Calculated properties

At the DFT-r2SCAN level, ScHf<sub>2</sub>Pd<sub>2</sub> (space group P4/mbm) shows a Sc 3d PDOS at E<sub>F</sub> (states/eV/Sc atom) of 1.17, a Hf 5d PDOS at E<sub>F</sub> (states/eV/Hf atom) of 0.96 and a Pd 4d PDOS at E<sub>F</sub> (states/eV/Pd atom) of 0.16. According to r²SCAN+U, double perovskite Ba2CoWO6 has a separation of the two highest valence bands in the VBM spin channel of 0.01 eV. According to r²SCAN + spin-orbit coupling, CsPO<sub>2</sub>Cl<sub>2</sub> (space group Pnma) has a r²SCAN bandgap including SOC of 5.26 eV. At the DFT-r2SCAN level, LaMg<sub>7</sub> (space group P-6m2) shows a number of 5d electrons per lanthanum atom in filled states of 3.6, a band center ε_5d − E<sub>F</sub> of occupied La states of -1.34 eV, a number of 4f electrons per lanthanum atom in filled states of 0.1 and a band center ε_4f − E<sub>F</sub> of occupied La states of -0.84 eV. At the DFT-r2SCAN level, BaZnIn<sub>2</sub>Sn (space group I4mm) shows a shear modulus of 25.7 GPa, a Young's modulus of 64.6 GPa, a ν of 0.26, a ρ<sub>calc</sub> of 6.58 g/cm3, a bulk modulus of 43.9 GPa and an elastic anisotropy (universal index) of 0.09. At the r²SCAN+U shifted to the HSE06 gap level, BaCo(CO<sub>3</sub>)F<sub>2</sub> (space group P6<sub>3</sub>) shows an absorption threshold for vertical transitions at α = 1 μm⁻¹ of 5.16 eV, a calculated absorption onset relative to the band gap of 0.10 eV, an absorption threshold for vertical transitions at α = 10 μm⁻¹ of 6.08 eV, a 589 nm absorption coefficient due to k-conserving transitions of 0.00 per μm and a η<sub>max</sub> of an ideal 0.5 μm thick solar cell (direct transitions only) of 0.0 %. At the DFT-r2SCAN level, NbAu<sub>4</sub> (space group I4/mmm) shows a color coordinate L* of 80, a redness (a*) of 5, a CIELAB b* (+ yellow, − blue) of 9 and a C*<sub>ab</sub> of 10. At the DFT-HSE06 level, Rb<sub>3</sub>Ru<sub>2</sub>Cl<sub>9</sub> (space group P6<sub>3</sub>/mmc) shows a calculated band gap E<sub>g</sub> of 1.70 eV.